First-principles data

| Crystal | System | Theory | Remark | ETS − EIS, with the reactants adsorbed separately as the initial state [eV] |
|---|---|---|---|---|
| reaction Ru(Me-amd)2* + O* → Ru(Me-amd)* + CH3NC(CH3)(O)NCH3* on Ru(0001) | Me-amd: N,N'-dimethylacetamidinate | rev-vdW-DF2 | this method missed its lab check; the saddle is only one stage's, and another may be higher; the barrier may be too low, as DFT didn't follow the whole path; DFT didn't follow the whole path | 2.33 |
| conversion of C₆H₆* and O* to OH* and cyclic CCHCHCHCHCH* on molybdenum (111) | - | rev-vdW-DF2 | this method missed its lab check | 1.23 |